optB88-vdW//rev-vdW-DF2 run on elementary step N2O* → N2* + O* on CH2CHCH2-covered Rh(111) with 3.0 preadsorbed CH2CHCH2 per nm², 1.01 nm² surface supercell (remark: not checked against measurements) finished: energy change of the surface reaction, each species adsorbed on its own = -2.37 eV
r2SCAN ΔSCF on r2SCAN+rVV10 geometries run on pristine Ir(111), C atom (in C10H9Co2O4; bonded to O and Co; one of 2 alike) of reacted dicobalt hexacarbonyl tert-butylacetylene (split into C10H9Co2O4 (on Ir), 2 × CO (on Ir) and H (on Ir)), adsorbed at an areal density of 0.63/nm² (remark: not checked against measurements; other products may be lower) finished: core-level C 1s binding-energy shift (relative to C bonded to O and Co in gaseous CCTBA, a mean over 6 such atoms, after adding the adsorbate-free surface's work function) = -1.88 eV, initial-state part of the C 1s shift (relative to C bonded to O and Co in gaseous CCTBA, a mean over 6 such atoms, after adding the adsorbate-free surface's work function) = 0.33 eV, final-state (screening) part of the C 1s shift (relative to C bonded to O and Co in gaseous CCTBA, a mean over 6 such atoms, after adding the adsorbate-free surface's work function) = -2.21 eV
HSE06 run on monoclinic ZrO2 (P21/c), Ir on Zr's site, net spin 2 μB at charge +1 and 1 μB at charge 0 (remark: the spin is unsure; such energies were too low in their lab check) finished: vertical emission energy for radiative electron capture at charge state +1 = 2.68 eV, vertical optical ionization energy, electron to the conduction band, initial charge state 0 = 4.37 eV
HSE06 on r2SCAN geometries run on amorphous indium gallium zinc oxide with an atomic ratio of In:Ga:Zn = 2:1:1, O atom (bonded to 2 In and 1 Zn; 3.66 Å from the defect) at interstitial H (charge -1; as a hydroxyl; nearest metals Zn at 2.6 Å, Ga at 2.7 Å, In at 2.7 Å, In at 2.7 Å and Zn at 3.1 Å) (remark: such values missed their lab check; a learned potential made the glass; it may ionize in a larger cell; metals trap two of the electrons, and in HSE06 such forms are almost never as stable as charge +1) finished: nuclear quadrupole coupling constant C_Q of ¹⁷O = 6.20 MHz
HSE06 run on luzonite Ga3AlAs4 (P-43m), C on Ga's site, an ordered alloy (remark: a charge may not be stable; this method missed its lab check) finished: (+/0) donor level above the valence band = 1.22 eV, donor ionization energy (+/0) = 0.45 eV, acceptor ionization energy (0/-) = 1.37 eV, (0/-) acceptor level below the conduction band = 0.30 eV
ωB97X-D3(BJ) run on transition state of the gas-phase abstraction Pt(acac)2 + O → Pt(CH3C(O)CHC(CH2)O)(acac) + OH, triplet path; acac: acetylacetonate finished: interatomic distance R(C-H) of the cleaving bond = 1.27 Å, breaking-bond C-H MBO = 0.58, forming O–H bond length = 1.25 Å, forming-bond O-H Mayer BO = 0.46
transition-state theory on HSE06-D3(BJ)//r2SCAN+rVV10 with a ωB97M-V cluster correction run on α-cristobalite SiO2(101) with 4.9 single silanols per nm², reaction O-SiH2(SiH3)* + NH3 → O-SiH2(NH2)* + SiH4 (co-reactant's ligand exchange; following O-H* + Si3H8 → O-SiH2(SiH3)* + SiH4; the grafted Si is bonded to one O of the surface), 1.63 nm² cell (remark: r2SCAN+rVV10 missed its lab check on barriers; a higher saddle may lie on the way) finished: base-10 logarithm of the forward reaction rate constant (s⁻¹) from the adsorbed complex at 300 °C = -2.4, base-10 logarithm of the forward reaction rate constant (s⁻¹) from the adsorbed complex at 400 °C = -0.3
HSE06 on r2SCAN geometries run on amorphous indium gallium zinc oxide with an atomic ratio of In:Ga:Zn = 5:1:6, Zn atom (bonded to 4 O; 3.98 Å from the defect) at an O vacancy holding one H (charge +1; as H on metal; the missing O was bonded to 3 In and 1 Zn; nearest metals Zn at 2.0 Å, In at 2.3 Å, In at 2.4 Å, In at 2.8 Å and In at 2.8 Å) (remark: such values missed their lab check; a learned potential made the glass) finished: ⁶⁷Zn C_Q = -13.2 MHz
r2SCAN+rVV10//rev-vdW-DF2 run on *MoOCl4 + *SiCl3 → *MoOCl3 + *SiCl4 on Si-terminated Mo5Si3(110) (remark: the same calculation in rev-vdW-DF2 missed its lab check; the barrier may be too low, as DFT didn't follow the whole path; a much lower path may exist) finished: Ea relative to separately adsorbed reactants = 1.48 eV
CCSD(T)//ωB97X-D3(BJ) run on gas-phase dissociative ionization e⁻ + GeH3(OSiMe3) → GeH2(OSiMe3) + H⁺ + 2 e⁻ (remark: not checked against measurements) finished: thermochemical threshold at 0 K = 17.17 eV
HSE06+D3(BJ)//r2SCAN+rVV10 run on monolayer 1T-PtS2 (remark: a thin slab's edges, which may be those of its other face) finished: valence band maximum relative to the vacuum level = -7.04 eV, conduction band minimum relative to the vacuum level = -4.33 eV
r2SCAN run on fully H-terminated Si(111) surface dosed with a further 1.7 H atoms per nm², recoil ejection of H from the surface, outermost H atom with 1 H-Si bond to the surface, recoil along the outward surface normal, 1.15 nm² cell, 0 K finished: hydrogen–silicon bond length to the surface before the kick = 1.50 Å, Bader effective charge of the struck hydrogen atom before momentum transfer = -0.61 e
rev-vdW-DF2//r2SCAN+rVV10 run on β-ZrF4(-111), reaction ZrH* + 3 F* → Zr vacancy + ZrHF3(g) at a top Zr atom (originally bonded to 6 F), 1.80 nm² cell (remark: not checked against measurements) finished: ΔE_des of the etch product = 2.00 eV
HSE06 run on near-interface N vacancy in HfO2/GaN(0001), 0.9 Å into the GaN from interface 2, the N face, (000-1), of GaN against HfO2, total charge +2, reaction: H in the N vacancy → the vacancy + H on a nearby anion (remark: one path at one site in one model; the products have a lower arrangement; not checked against measurements) finished: reverse reaction barrier = 1.17 eV, reaction energy ΔEr (EFS − EIS) = 0.88 eV
HSE06 run on V_O–N complex near the a-HfO2/a-SiO2 interface, z = 0.3 Å into amorphous HfO2, with z = 0 at interface 1 (remark: one site in one model) finished: net spin magnetic moment in charge state +2 = 1 Bohr magnetons, d_min of the N atom (bond to O, q = +2) = 1.357 Å, Q(N) from IAO analysis, charge state +2 = -0.34 e, maximum on-site spin moment from Hirshfeld partitioning, on N, charge state +2 = 0.62 Bohr magnetons
harmonic transition-state theory on rev-vdW-DF2 run on the reaction CH3CHCH2N(CH3)CH3* → CH3N(CH3)CH2CHCH2* + H* on Al/Cu-terminated θ-CuAl2(101) (remark: this method missed its lab check on barriers) finished: log10 of the forward rate constant in s⁻¹ at 200 °C = -1.3, log10 of the forward rate constant in s⁻¹ at 300 °C = 1.2, log10 of the forward rate constant in s⁻¹ at 400 °C = 2.9, 300 °C reverse rate constant per site at unit coverages, log10(k/s⁻¹) = 2.3
r2SCAN+rVV10 run on single H atom on free-standing 1L h-BN with a four-atom vacancy of one B plus its three first neighbours, at the saddle point for passage through the sheet (remark: bonds of the sheet break open) finished: net spin magnetic moment μs = 1 Bohr magnetons
RPBE on r2SCAN+rVV10 geometries run on shorted MIM capacitor with a wurtzite AlN(0001) dielectric and Pt(111) electrodes, 8 cation planes thick, fcc Pt strained to fit the film, abrupt single-domain model, with 1/3 N removed and 1/3 O added for each outermost cation at its top interface, polarized away from the top interface (remark: not checked against measurements; an electrode reconstructed) finished: electric field in the film perpendicular to the interfaces (positive in the polarisation direction) = 0.6 MV/cm
r2SCAN ΔSCF on r2SCAN+rVV10 geometries run on (-111)-oriented monoclinic HfO2 after surface hydroxylation (2.3 × 10¹⁴ terminal and 2.3 × 10¹⁴ bridging OH groups/cm²), Hf atom (in C9H23HfN3; bonded to 3 N, and to 2 O of the surface) of the adsorbed product of the step O-Hf(NEtMe)3* + O → O-Hf(NEtMe)2(NMeCHMe)* + OH (earlier: Hf(NEtMe)4 binds at O-H and loses NEtMe as HNEtMe), adsorbed at an areal density of 0.76/nm² (remark: its lab check passed, but had no case like this; its calibration, in a metal, may not carry over; the product may have lower forms; less sure for a transition metal in a compound) finished: Hf 4f7/2 BE (vs. E_vac of the adsorbate-free surface, one-point calibration to experiment) = 20.28 eV
HSE06 on r2SCAN geometries run on amorphous Ga-Zn-O with Ga:Zn = 5:1, O atom (bonded to 1 Ga and 2 Zn; 3.92 Å from the defect) at interstitial H (charge +1; as a hydroxyl; nearest metals Ga at 2.3 Å, Zn at 2.3 Å, Ga at 2.6 Å, Ga at 2.7 Å and Ga at 2.8 Å) (remark: such values missed their lab check; a learned potential made the glass; includes a lasting rearrangement of the glass) finished: nuclear quadrupole coupling constant C_Q of ¹⁷O = 5.54 MHz
r2SCAN run on amorphous In-Ga oxide (In:Ga = 2:1), O atom (bonded to 4 In; 3.86 Å from the defect) at interstitial H (charge -1; as a hydroxyl; nearest metals In at 2.5 Å, In at 2.6 Å, In at 2.7 Å, Ga at 2.8 Å and Ga at 3.1 Å) (remark: such values missed their lab check; a learned potential made the glass; metals trap two of the electrons, and in HSE06 such forms are almost never as stable as charge +1; includes a lasting rearrangement of the glass) finished: nuclear quadrupole coupling constant C_Q of ¹⁷O = 2.54 MHz, EFG asymmetry parameter η = 0.55
r2SCAN+rVV10 run on a-Si3N4 surface model with NH2 and NH terminations (areal densities of 4.3 and 4.3 nm⁻², respectively), band of the rock of CH3 bonded to N (mixed with the antisymmetric deformation of CH3 bonded to N; the highest in wavenumber of 4 such; 2 modes per cell) at the reacting site after the step N-H* + Hf(NMe2)4 → N-Hf(NMe2)3* + HNMe2, 1.2 nm² supercell (remark: not checked against measurements; one small patch, and a learned potential made the glass; the product may have lower forms) finished: IR intensity per cell with the field normal to the surface = 20 km/mol
HSE06 run on ferroelectric LiNbO3, Fe incorporated on the Li sublattice (Fe_Li) (remark: the carriers may be the host's own; a charge may not be stable; a further charge may be stable; this method missed its lab check) finished: maximum stable charge state, q_max = 7 e
LAK on r2SCAN geometries run on amorphous Ga-Zn-O with Ga:Zn = 2:1, Zn atom (bonded to 4 O; 3.55 Å from the defect) at interstitial H (charge -1; as a hydroxyl; nearest metals Ga at 2.4 Å, Ga at 2.6 Å, Ga at 2.9 Å, Zn at 3.0 Å and Ga at 3.1 Å) (remark: such values missed their lab check; a learned potential made the glass; metals trap two of the electrons) finished: ⁶⁷Zn C_Q = 12.7 MHz
rev-vdW-DF2 run on a-InGaZnO4 surface at a coverage of 6.9 OH/nm², band of the Si-H stretch of SiH2 bonded to two O (the lower in wavenumber of 2 such; one mode per cell) at the reacting site after the step O-H* + O-SiH3* → (O)2SiH2* + H2 (earlier: SiH3(NiPr2) binds at O-H and loses NiPr2 as HNiPr2), 1.2 nm² supercell (remark: not checked against measurements; one small patch, and a learned potential made the glass; the product may have lower forms) finished: IR intensity per cell with the field normal to the surface = 12 km/mol
r2SCAN run on SiC (P6_3mc, no. 186), (10-10) cleavage, 6H polytype, a cut that shares one atomic plane's atoms between the two sides, with Si and C outermost on both sides (remark: this cut was chosen for its relaxed work, and a flat one may break fewer bonds) finished: number of broken bonds per unit area = 12.9 per nm²
r2SCAN+rVV10 run on fluorinated wurtzite ZnO(10-10), with 11.9 F per nm², ligand transfer F* + Zn(acac)2 → acac* + ZnF(acac), which hands acac to a top Zn atom (originally bonded to 4 F and 1 O), 1.34 nm² cell (remark: this method missed its lab check on barriers; a higher saddle may lie on the way; a lower path may exist; a more strongly bound state lies off this path; the saddle may be that of another motion; the surface is metastable, as it has a lower form) finished: max_(i<j) (Ej − Ei) along the reaction path, including desorption = 2.21 eV
r2SCAN ΔSCF on r2SCAN+rVV10 geometries run on hydroxylated α-Al2O3(0001) slab carrying 15.3 bridging OH groups per square nanometer of surface, C atom (bonded to H and 2 C; one of 3 alike) of intact adsorbed In(acac)3, adsorbed at an areal density of 0.73/nm² (remark: not checked against measurements) finished: core-level C 1s binding-energy shift (relative to C bonded to H and 2 C in gaseous In(acac)3) = -0.76 eV, initial-state part of the C 1s shift (relative to C bonded to H and 2 C in gaseous In(acac)3) = 0.04 eV, final-state (screening) part of the C 1s shift (relative to C bonded to H and 2 C in gaseous In(acac)3) = -0.80 eV
r2SCAN run on amorphous indium gallium zinc oxide with an atomic ratio of In:Ga:Zn = 4:1:1, O atom (bonded to 2 In and 1 Ga; 2.84 Å from the defect) at interstitial H (charge -1; as H on metal; nearest metals Zn at 1.7 Å, In at 1.8 Å, Ga at 2.8 Å, In at 3.3 Å and In at 3.4 Å) (remark: such values missed their lab check; a learned potential made the glass; usually not the lowest form at this charge) finished: nuclear quadrupole coupling constant C_Q of ¹⁷O = 4.67 MHz, EFG asymmetry parameter η = 0.66
transition-state theory on HSE06-D3(BJ)//r2SCAN+rVV10 run on hydroxylated hexagonal La2O3(0001), with 10.0 OH per nm², reaction O-H* + O-AlMeCl* → (O)2AlCl* + CH4 (later ligand exchange; following O-H* + AlMe2Cl → O-AlMeCl* + CH4; the grafted Al is bonded to one O and one OH of the surface), 1.20 nm² cell (remark: r2SCAN+rVV10 missed its lab check on barriers) finished: base-10 logarithm of the barrier-crossing rate constant in s⁻¹ at 100 °C = -11.6, base-10 logarithm of the barrier-crossing rate constant in s⁻¹ at 200 °C = -6.4, base-10 logarithm of the barrier-crossing rate constant in s⁻¹ at 300 °C = -3.0, base-10 logarithm of the barrier-crossing rate constant in s⁻¹ at 400 °C = -0.7
r2SCAN run on Pt at the coincidence interface of Cu(111) with Ta-terminated trigonal Ta2N(0001), one solute atom per 0.72 nm², matched at 13:9 surface cells, rotated by 13.9°, Ta2N strained by -1.2% and -1.2% (remark: not checked against measurements; an idealized interface, with no sites tried inside the Ta2N; the conductor would break within itself first) finished: solute segregation energy to the free Ta2N fracture surface relative to a substitutional site in bulk Cu (negative if bound) = -0.67 eV
r2SCAN with HSE06 band edges run on cubic AlP, interstitial Pt atom (Pt_i), best-case growth conditions for incorporation, μ_Pt = -1.29 eV with the elemental standard state as zero (remark: a lower state may be missing; the defect may not keep this charge in a larger cell; an unsure finite-size correction; not checked against measurements) finished: formation energy (charge +3, Fermi level at VBM) = 2.25 eV